First-principles data

At the r2SCAN+rVV10 level, TlCaLaBr₆ (P3̄1c) shows a highest nuclear quadrupole resonance frequency of lanthanum of 1.65 MHz, an EFG V_zz (Br) of -7.21 ×10²¹ V/m², an asymmetry parameter η of the Br EFG tensor of 0.40, an unsigned quadrupole coupling constant (QCC) of Br of 53.8 MHz and a highest nuclear quadrupole resonance frequency of bromine of 27.6 MHz.
At the r2SCAN level, CaPt2AuO6 (Cmmm) shows an elastic stiffness constant C44 of 32.6 GPa, an elastic stiffness constant C55 of 43.4 GPa and an elastic stiffness constant C66 of 79.0 GPa.